{"formula": "Pb2Se3", "sg": "C2/c", "xc": "PBEsol", "Se-site bond length averaged over the 6 nearest neighbours [Å]": 3.109}
{"formula": "orthorhombic Mg2Pb3S3Se2", "sg": "Imm2", "case": "+2% biaxial strain in (001), no Poisson relaxation", "xc": "HSE06", "calculated band gap Eg [eV]": 1.3}
{"formula": "tetragonal SnGeTe4", "sg": "P-42c", "xc": "PBEsol", "mean atomic volume [A^3/atom]": 34}
{"formula": "trigonal Cs2YScO4", "sg": "P-3m1", "xc": "SevenNet-l3i5 (machine-learned potential)", "GH [GPa]": 41.21, "Young's modulus (Voigt–Reuss–Hill average) [GPa]": 106.3, "elastic stiffness constant C11 [GPa]": 173.9, "elastic stiffness constant C12 [GPa]": 67.25, "elastic stiffness constant C13 [GPa]": 31.42, "elastic stiffness constant C33 [GPa]": 157.8}
{"formula": "orthorhombic Sr3Al2Ge2", "sg": "Immm", "case": "(100) biaxial strain, ε = -1.5%", "xc": "PET-OMAD-S (machine-learned potential)", "energy relative to the unstrained structure [meV atom⁻¹]": 3.401, "average of the two in-plane principal stresses (tension taken as positive) [GPa]": -1.357}
{"formula": "VFeIrNi", "sg": "Pmmm", "case": "+1% biaxial strain in the (001) plane", "xc": "r²SCAN", "remark": "doubtful", "magnetic moment [μB per atom]": 0.4}
{"formula": "rhombohedral Ca2Rh3Zn", "sg": "R-3m", "case": "uniaxial [0001] strain of +2%", "xc": "r²SCAN", "⟨ε⊥⟩ [%]": -0.466}
{"formula": "monoclinic Zr3TiSe2Te6", "sg": "P2/m", "xc": "r2SCAN+D3(BJ)", "mean atomic volume [A^3/atom]": 29}
{"formula": "monoclinic MgGa2Se3Te", "sg": "C2", "xc": "r²SCAN", "conduction-band effective mass [m_e]": 0.23}
{"formula": "tetragonal TiRhCu2", "sg": "I4/mmm", "xc": "BLYP", "calculated band gap Eg [eV]": 0.0}
{"formula": "triclinic C7H9NO2S", "sg": "P1", "case": "(100) biaxial strain, ε = -0.75%", "xc": "GLLB-SC", "calculated min. direct gap [eV]": 6.086}
{"formula": "monoclinic Al2Ti2O7", "sg": "C2/m", "xc": "GW (G0W0@PBEsol)", "calculated band gap Eg [eV]": 5.3}
{"formula": "tetragonal SrIr2Si2", "sg": "I4/mmm", "case": "uniaxial [100] strain of +3%", "xc": "r²SCAN", "lattice constant c [Å]": 10.38, "D_calc [g/cm³]": 9.685, "average distance from each atom to its closest neighbor [Å]": 2.562, "shortest Ir–X distance (X in the first shell) [Å]": 2.386, "distance from Ir to its farthest first-shell neighbor [Å]": 2.441, "⟨ε⊥⟩ [%]": -0.884}
{"formula": "tetragonal Ca2AgCuS2F2", "sg": "P-4m2", "xc": "r²SCAN", "median energy of optical transitions [eV]": 6.283}
{"formula": "orthorhombic ScSF", "sg": "Pmmn", "xc": "TASK", "remark": "doubtful", "harmonic mean of the directional hole effective masses [m_e]": 0.658}
{"formula": "GdNiP2", "sg": "P4/nmm", "xc": "EV93", "density of states N(E) averaged over approximately EF ± 0.2 eV [states/eV per atom]": 0.734, "spin polarisation in the vicinity of the Fermi level [%]": -12.62, "highest spin magnetic moment among all atomic sites [μB]": 6.772}